Computed values

Formula & System & Functional & Remark & Result \\
\hline
wurtzite-type ZnO containing Ge at 4.17% of cation sites and charge-balancing cation vacancies at 4.17% of cation sites & stress-free, one quasi-random Zn44Ge2O48 cell, uniform polarization reversal through the layered hexagonal structure & r2SCAN meta-GGA & not checked against measurements & switching barrier 90.6 meV per formula unit; energy of the reversed state relative to the start, with the dopants left in place 0.0 meV per formula unit; spontaneous polarization (half the charge switched along c) 84.2 μC/cm² \\
bare (111) face of Cu$_2$O & surface Cu atom (bonded to O, and to O of the adsorbate; 0.6 Å below the adsorbate-free surface's top heavy atom) beside reacted CF3COOH (split into C2F3O2 (on Cu) and H (on O)), coverage 0.81 per nm² & PBEsol ΔSCF on r2SCAN+rVV10 geometries & its lab check passed, but had no case like this; another termination may be more stable; the surface is metastable, as it has a lower form; includes a rearrangement of the slab; other products may be lower; less sure for a transition metal in a compound & core-level Cu 2p3/2 binding-energy shift (relative to the substrate's own line) 0.20 eV \\
wurtzite aluminum nitride & complex formed by an O dopant on a N site and a Zr dopant on an Al site, charge -1, spin 1/2, about Cs symmetry, nucleus: Al with 4 N at 1.88 to 1.90 Å, 5.32 Å from the atom with the most spin, mean of 2 alike & HSE06 hybrid DFT & - & quadrupole coupling eQVzz/h of ²⁷Al 1.62 MHz; field-gradient asymmetry η 0.49; net spin on the atom (in its Voronoi cell) 0.004 electrons; net s spin on the atom (in its PAW sphere) 0.002 electrons; net p spin on the atom (in its PAW sphere) 0.002 electrons \\
hydroxylated α-cristobalite SiO$_2$(101) (single silanols, 4.9 OH/nm²) & Sb atom (in C10H28GeO2SbSi2; bonded to 2 Si and Ge) of the adsorbed product of the step O-Ge(OEt)3* + Sb(SiMe3)3 → O-Ge(OEt)2(Sb(SiMe3)2)* + SiMe3(OEt) (earlier: Ge(OEt)4 binds at O-H and loses OEt as EtOH), coverage 0.61 per nm² & r2SCAN ΔSCF on r2SCAN+rVV10 geometries & its lab check passed, but had no case like this; its calibration, in a metal, may not carry over; the product may have lower forms; less sure, as electrons probably drifted into a level that the hole pulls down & core-level Sb 3d5/2 binding energy (from the vacuum level of the adsorbate-free surface, calibrated to one measured line) 534.00 eV \\